Calculated properties

Compound	Space group	Case	Method	Result
CdSnAt4	P21/m	-	r2SCAN+rVV10	cell volume per atom 41 A^3/atom
GaAlSeS	P3m1, trigonal	atomically thin sheet, 2-layer	PET-OMAD-S+D3(BJ) (machine-learned potential)	cleavage energy 0.5 J/m²